Computed values

hybrid DFT (HSE06) gives Cs2ZrBr3Cl3 (P1) (remark: doubtful: it includes the strain energy of another functional's geometry) an alloy formation enthalpy from the P-3m1 parent compounds Cs2ZrCl6 and Cs2ZrBr6 of 2.949 meV per atom.